We ran DFT-PBEsol on ordered Ge$_{1.5}$Si$_{0.5}$C (Cm, no. 8) (7.5 GPa) and found that its calculated band gap is 0.00 eV. We ran DFT (r2SCAN) on YSc$_{3}$Pd$_{8}$Cu$_{4}$ (Immm, no. 71) (under uniaxial strain of +1.5% in the [001] direction, other dimensions fixed) and found that its mean NN distance is 2.742 Å, its shortest center-to-vertex distance in the Cu coordination polyhedron is 2.717 Å and its d$_{max}$ from Cu to its first coordination shell is 3.001 Å. We ran DFT-PBEsol on BaHfN$_{2}$O$_{8}$ (P-3m1, no. 164) and found that its average electron effective mass is 0.71 mₑ. We ran DFT (r2SCAN) on NpS (Pm-3m) (remark: doubtful; without LO-TO splitting) and found that its highest phonon wavenumber at q = 0 (without LO–TO splitting) is 169 cm-1.